* Zn at the Σ5 (210)[001] symmetric tilt grain boundary in bcc W, substituting for W, 1.11 solute atoms per nm²: r2SCAN + Landauer transport (remark: this method missed its lab check on pure metals' clean boundaries; may not be converged) specific resistance added to the clean boundary's 0.090 fΩ m², specific resistance 1.51 fΩ m², mean electron reflection probability 56.2 %, Landauer conductance per area 0.3732 ×10¹⁵ S/m²